[rev-vdW-DF2] Si(001)-(2×1) slab with the remaining surface sites passivated by hydrogen, band of the rock of GeH3 bonded to Ge (2 modes per cell) at the reacting site after the step GeH4(g) → GeH3* + H* (at the two atoms of one dimer (bare Ge and bare Ge)), supercell cross-section 2.4 nm² (remark: the product may have lower forms): intensity-weighted average harmonic wavenumber = 439 cm^-1
[PBEsol at r2SCAN's lattice] alpha-quartz SiO₂ (P3₂21, trigonal), N–F defect pair (N_{O}–Fᵢ), charge -1, C1 symmetry, local vibrational mode: the only one, an asymmetric Si-N-Si stretch, in a phonon gap (remark: its lab check passed, but had no case like this): harmonic wavenumber ν̃ = 1007 cm^-1
[r2SCAN+rVV10] (0001)-oriented β-Si₃N₄ with 6.0 NH₂ and 6.0 NH surface species per nm², loss peak (mostly the bend of NH bonded to two Si) in the infrared difference spectrum (after less before, reacting groups only, field normal to the surface, 20 cm-1 line width) of the step N-H* + SiH2I2 → N-SiH2I* + HI, supercell cross-section 1.5 nm² (remark: such values missed their lab check in r2SCAN+rVV10; the product may have lower forms): band position (harmonic approximation) = 1221 cm^-1
[rev-vdW-DF2] hydroxylated monoclinic HfO2(-111), with 2.3 terminal OH and 2.3 bridging OH per nm², band of the antisymmetric C-H stretch of CH2 bonded to C and S (mixed with the antisymmetric C-H stretch of CH3 bonded to C; one mode per cell) at the reacting site after the step OH* + EtSH → SEt* + H2O, 1.3 nm² cell (remark: such values missed their lab check in r2SCAN+rVV10; the product may have lower forms): band position (harmonic approximation) = 3024 cm^-1
[PBEsol at r2SCAN's lattice] alpha-Al2O3 (R-3c), Cl on O's site next to N on O's site, charge 0, C1 symmetry, local vibrational mode: the only one (remark: its lab check passed, but had no case like this): harmonic wavenumber ν̃ = 916 cm^-1